formula & symmetry & system & functional & remark & result \\
\hline
(001) Au$_6$Hf$_2$Ru surface & No. 12 & 12.4 Å thick layer & DFT-r2SCAN & - & surface energy γ 1.48 J/m^2 \\
(110) LuZn$_2$ surface & No. 74 & 3.7 Å thick layer & DFT-PBEsol & - & calculated E$_g$ 0.00 eV \\
Mo$_3$Se$_6$Te$_2$W & No. 44 & neutral oxygen at an interstitial site (O$_{\mathrm{i}}$), 24-atom host supercell & r²SCAN+rVV10 & - & maximum host-atom displacement 0.634 angstrom \\
(010) CN$_4$Zr$_5$ surface & No. 71 & 9.1 Å thick layer & DFT-PBEsol & - & surface energy γ 1.64 J/m^2 \\
Al$_3$GaP$_2$Sb$_2$ & No. 8 & - & PET-OMat-S (machine-learned potential) & - & E$_{form}$ -0.29 eV per atom \\
AsCuSr & No. 109 & neutral copper vacancy (VCu), relative to the pure elements, supercell of 54 atoms & DFT-HSE06 & doubtful: it includes the strain energy of another functional's geometry & defect formation energy 0.82 eV \\
MgPb$_2$Se$_5$Sn$_2$ & No. 44 & neutral tin vacancy (VSn) (site 2 of 2), 30-atom host supercell & DFT-r2SCAN & - & avg. 1NN radial relaxation around the defect (+ outward, − inward) 0.126 angstrom; maximum host-atom displacement 0.303 angstrom \\
Ag$_3$NbNi$_6$Ti$_5$ & No. 8 & distant dopant pair & OFR2 & - & electronic DOS in a window of about ±0.4 eV centered on the Fermi energy 0.816 states/eV per atom \\
BiInSb2Te6 & Cm & Br substituting for Te (site 3 of 6), 1 in 18 & HSE06+D3(BJ) & - & calculated largest energy gap near the Fermi level 0.249 eV; calculated energy separation between the highest filled and lowest empty states 0.000 eV \\
Hg2Zn3Se2Te3 & R3m & (11-20) surface, 6.5 Å film & DFT-HSE06 & - & surface energy γ 0.24 J/m^2 \\
MoNiAl10 & R-3 & Rh substituting for Ni, 1 in 4 & DFT-r2SCAN & - & ΔE$_{sub}$ -1.63 eV \\
CoMg$_4$ & No. 87 & substitutional cadmium impurity at the magnesium site (CdMg), sublattice concentration 1/20 & PET-MAD-S 1.6 (machine-learned potential) & - & ΔE$_{sub}$ -0.10 eV \\
(010) CoPSc surface & No. 62 & 3.7 Å thick layer & DFT-r2SCAN & doubtful: the gap is so narrow that the bands may be crossed or inverted & calculated lowest direct bandgap 0.338 eV \\
AgMgPdSr & No. 160 & substitutional copper impurity at the palladium site (CuPd), sublattice concentration 1/8 & DFT-PBEsol & - & electronic DOS in a window of about ±0.4 eV centered on the Fermi energy 0.405 states/eV per atom \\
CoCrP & No. 62 & - & DFT-HSE06 & - & calculated E$_g$ 0.00 eV \\
(110) Fe$_4$Ni$_5$Pd surface & No. 47 & 4.1 Å thick layer & DFT-HSE06 & - & calculated E$_g$ 0.00 eV \\
Ni$_3$P (trinickel phosphide) & No. 63 & (001)-oriented surface, 16.4 Å thick layer & r²SCAN+rVV10 & - & E$_{vac}$ − E$_F$ 4.15 eV \\
Zr2Pd4ZnAl & P-3m1 & neutral Zn vacancy, 72-atom cell, from the pure elements & MACE-MPA-0 (machine-learned potential) & - & defect formation energy 1.65 eV \\
(101) CaY$_2$Zn$_2$ surface & No. 127 & 11.8 Å thick layer & HISS & doubtful: it includes the strain energy of another functional's geometry & surface energy γ 0.99 J/m^2 \\
Ta6Mo & - & (10-11) film, about 8 Å thick ({653} on the underlying cubic axes), with V for the outermost Ta & DFT-HSE06 & - & net magnetic moment μ 0.24 μB per atom \\
Y2InSn2 & P4/mbm & - & DFT-HSE06 & - & electronic DOS in a window of about ±0.4 eV centered on the Fermi energy 0.422 states/eV per atom \\
AuBaSn & - & (11-20) film, around 12 angstroms thick, outermost tin swapped out for silicon & DFT-PBEsol & - & avg. NN distance r$_{NN}$ 2.830 angstrom; out-of-plane distance between the outermost atoms 9.647 angstrom; distance from a substituent to the closest unsubstituted atom of the slab 2.430 angstrom \\
AgCo & No. 164 & - & EAM (force field) & - & elastic tensor component C$_{44}$ 39.35 GPa; Poisson's ratio ν$_H$ in the Hill approximation 0.352 \\
Ir$_3$Ru$_3$W$_2$ & No. 6 & neutral iridium vacancy (VIr) (site 2 of 3), 32-atom host supercell & DFT-r2SCAN & - & electronic DOS in a window of about ±0.4 eV centered on the Fermi energy 0.597 states/eV per atom \\
Mg3AuN & Pm-3m & - & SCAN & - & electronic DOS in a window of about ±0.4 eV centered on the Fermi energy 0.300 states/eV per atom \\
Lu2Ti2O7 & C2/m & neutral Ti vacancy, 33-atom cell & DFT-HSE06 & - & calculated largest energy gap near the Fermi level 2.344 eV; calculated energy separation between the highest filled and lowest empty states 2.344 eV; net μ$_{spin}$ per cell 4 μB; highest spin magnetic moment among all atomic sites 0.851 μB \\
CaCu3 & R-3m & (11-20) surface, 4.1 Å film & optB88-vdW & - & calculated E$_g$ 0.00 eV \\
Fe$_2$O$_3$ (diiron trioxide) & - & (100) film, around 10 angstroms thick, outermost iron swapped out for aluminum & DFT-r2SCAN & - & highest spin magnetic moment among all atomic sites 4.016 μB \\
(10$\bar{1}$0) OPb$_2$Ti$_6$ surface & No. 164 & 15.4 Å thick layer & DFT-r2SCAN & - & electronic DOS in a window of about ±0.2 eV centered on the Fermi energy 0.990 states/eV per atom \\
Lu2O2Se & P-3m1 & (11-20) surface, 3.7 Å film & DFT-HSE06 & - & surface energy γ 1.02 J/m^2 \\
FeRu$_{4}$Co$_{4}$Ni & P4/m, tetragonal & - & MACE-MPA-0 (machine-learned potential) & doubtful: the cell and its end members may not have kept one structure & mixing energy relative to Fe$_5$Co$_4$Ni and Ru$_5$Co$_4$Ni in the P4/m structure 69.83 meV/atom \\
Mg2Rh3Ge2 & R-3m & (10-11) surface, 3.6 Å film & r²SCAN+SOC & - & E$_{vac}$ − E$_F$ 3.78 eV \\